SnWO5 (space group Pmn21), -3% uniaxial strain along [100] by PET-OMat-S (machine-learned potential) (remark: doubtful) → E_strain 11.03 meV per atom, longitudinal stress in uniaxial tension (+) or compression (−) -8.030 GPa